Crystal	Symmetry	Functional	Result
InGe2SbTe5	P3m1	r2SCAN+rVV10	avg. Bader vol. (In) 20.4 Å^3; avg. Bader vol. (Ge) 21.6 Å^3; avg. Bader vol. (Sb) 25.6 Å^3; avg. Bader vol. (Te) 35.7 Å^3
BaYAuS3	Cmcm	r2SCAN	avg. Bader vol. (Ba) 26.0 Å^3; avg. Bader vol. (Y) 14.4 Å^3; avg. Bader vol. (Au) 22.1 Å^3; avg. Bader vol. (S) 27.7 Å^3
V2IBr5	P1	r2SCAN+U+rVV10	avg. Bader vol. (V) 10.3 Å^3; avg. Bader vol. (I) 42.7 Å^3; avg. Bader vol. (Br) 35.0 Å^3
Ti3PtAl2N	Fd-3m	r2SCAN	avg. Bader vol. (Ti) 10.7 Å^3; avg. Bader vol. (Pt) 32.0 Å^3; avg. Bader vol. (Al) 9.7 Å^3; avg. Bader vol. (N) 12.2 Å^3
lanthanum nickel germanide (La4Ni3Ge8)	Pmm2	r2SCAN	avg. Bader vol. (La) 21.9 Å^3; avg. Bader vol. (Ni) 14.5 Å^3; avg. Bader vol. (Ge) 22.1 Å^3
intermetallic YIn2Ga	P4/mmm	r2SCAN	avg. Bader vol. (Y) 16.6 Å^3; avg. Bader vol. (In) 25.5 Å^3; avg. Bader vol. (Ga) 23.7 Å^3
RaUO3	Imma	r2SCAN+U	avg. Bader vol. (Ra) 27.5 Å^3; avg. Bader vol. (U) 16.7 Å^3; avg. Bader vol. (O) 15.2 Å^3
CaNiCN	P4/nmm	r2SCAN	avg. Bader vol. (Ca) 11.2 Å^3; avg. Bader vol. (Ni) 10.9 Å^3; avg. Bader vol. (C) 8.1 Å^3; avg. Bader vol. (N) 13.8 Å^3
titanium antimonide (TiSb)	P63/mmc	r2SCAN	avg. Bader vol. (Ti) 11.9 Å^3; avg. Bader vol. (Sb) 31.7 Å^3
barium molybdenum nitride (Ba2MoN3)	Cmce	r2SCAN	avg. Bader vol. (Ba) 26.1 Å^3; avg. Bader vol. (Mo) 12.7 Å^3; avg. Bader vol. (N) 17.8 Å^3
LuO3H3	R-3	r2SCAN	avg. Bader vol. (Lu) 12.1 Å^3; avg. Bader vol. (O) 16.5 Å^3; avg. Bader vol. (H) 1.8 Å^3
praseodymium cobalt boride (PrCo2B2)	I4/mmm	r2SCAN	avg. Bader vol. (Pr) 19.1 Å^3; avg. Bader vol. (Co) 11.4 Å^3; avg. Bader vol. (B) 11.2 Å^3